Calculated properties

## Sr2ZrTiO6 (I4/m), -0.75% uniaxial strain along [110]
rigid-ion Morse (force field) results
strain energy per atom: 0.491 meV/atom
uniaxial tensile stress (negative in compression): -1.613 GPa

## defect chalcopyrite cadmium indium telluride (#82)
PBE0@PBE results
calculated bandgap: 2.2 eV
lab value: band gap 1.15 eV (293 K, indirect, unpolarized, optical absorption)